Computed values

| formula | symmetry | functional | result |
|---|---|---|---|
| tetragonal BiLa$_{4}$Sb | I4mm, #107 | SevenNet-0 (machine-learned potential) | C44 14.01 GPa; Poisson's ratio from the Hill-averaged bulk and shear moduli 0.371; longitudinal wave velocity of the polycrystalline aggregate 3.142 km/s; polycrystalline shear wave velocity 1.421 km/s; elastic Debye temperature θ$_{D}$ 147.7 K |
| Y4AsPS3 | P-6m2 | GGA-PBEsol | C44 29.16 GPa; maximum phonon frequency at Γ (simulation cell) 369.4 cm⁻¹; Poisson's ratio from the Hill-averaged bulk and shear moduli 0.301; longitudinal wave velocity of the polycrystalline aggregate 5.187 km/s; polycrystalline shear wave velocity 2.768 km/s; elastic Debye temperature θ$_{D}$ 318.9 K |
| tetragonal LiCsBrCl | P4/nmm, #129 | revPBE+D3(BJ) | C44 4.51 GPa; maximum phonon frequency at Γ (simulation cell) 398.1 cm⁻¹; mixing energy relative to CsLiBr$_{2}$ and CsLiCl$_{2}$ in the P4/nmm structure 8.110 meV atom⁻¹; Poisson's ratio from the Hill-averaged bulk and shear moduli 0.297 |
| In2PSb | P3m1 | PET-OMAD-S (machine-learned potential) | C44 18.05 GPa |